Simulation summary

DFT (PBEsol) run on Hf₄Zr₃Ti₃CuRh (R3m) (remark: doubtful: the cell and its end members may not have kept one structure) finished: formation energy referenced to the R3̄m phases of Hf₄Zr₃Ti₃Rh₂ and Hf₄Zr₃Ti₃Cu₂ = -4.115 meV per atom